DFT results

the transition state of the gas-phase ligand exchange Ru(acac)2(CO)2 + AlCl3 → Ru(acac)Cl(CO)2 + Al(acac)Cl2, singlet path, step 2 of 2; acac: acetylacetonate; ωB97X-D3(BJ); separation of the aluminum and oxygen atoms between which the reaction forms a bond: 1.83 Å; Al-O Mayer bond order (bond formed by the reaction): 1.08
product complex of the vapor-phase ligand redistribution Si(CH$_{3}$)$_{2}$(OCH$_{3}$)$_{2}$ + Al(CH$_{3}$)$_{3}$ → Si(CH$_{3}$)$_{3}$(OCH$_{3}$) + Al(CH$_{3}$O)(CH$_{3}$)$_{2}$, spin multiplicity 1; ωB97X-D3(BJ); separation of the aluminum and oxygen atoms between which the reaction forms a bond: 1.74 Å; Al-O Mayer bond order (bond formed by the reaction): 0.96